{"compound": "ordered Mg₀.₂₅Hg₀.₇₅Te", "space_group": "P-43m, no. 215", "method": "r2SCAN", "r2SCAN λep at a hole doping of 0.1 h⁺/atom": 0.30, "ω_log (r2SCAN, 0.1 holes/atom) [meV]": 4.9, "superconducting critical temperature Tc at a hole doping of 0.1 per atom (anisotropic theory, r2SCAN) [K]": 0.0, "r2SCAN superconducting transition temperature at a doping of 0.1 holes per atom [K]": 0.0}
{"compound": "sodium copper arsenide (Na₂CuAs)", "space_group": "Cmcm, no. 63", "method": "strained cells' levels (r2SCAN, without spin-orbit coupling)", "deformation potential Ξ of the conduction band [eV]": 2.1}
{"compound": "calcium lanthanum nitride (Ca₂La₃N₄)", "space_group": "C2/m, no. 12", "system": "wavelength: 633, thickness: 10", "method": "r2SCAN", "ΔR between polarizations at 633 nm [points]": 11}
{"compound": "barium tin antimonide (BaSnSb₂)", "space_group": "Pnma, no. 62", "method": "r2SCAN+rVV10", "B0 [GPa]": 27}
{"compound": "intermetallic LaNiIn₄", "space_group": "Cmcm, no. 63", "system": "(130) facet, no spin", "method": "r2SCAN+rVV10", "γ_surf [J m-2]": 1.11}
{"compound": "beta-lithium stannate", "system": "element: Li", "method": "r2SCAN, harmonic", "square root of the one-axis MSD of lithium atoms at 298 K calculated with the r²SCAN functional [angstrom]": 0.155}
{"compound": "La2Al2Ge3", "space_group": "C2/m", "method": "r2SCAN, quasi-harmonic to first order", "average linear CTE at 300 K (r2SCAN) [10⁻⁶/K]": 11.66, "linear thermal expansivity α averaged from 300 K to 1000 K using the r2SCAN meta-GGA [10⁻⁶/K]": 12.2, "Grüneisen γ (300 K, r²SCAN)": 1.47, "(∂P/∂T)_V at 300 K (r2SCAN) [MPa/K]": 2.43}
{"compound": "In3SnI5", "space_group": "P212121", "system": "(021) surface", "method": "r2SCAN+rVV10", "remark": "perhaps lowered by a distortion", "γ_surf [J m-2]": 0.22}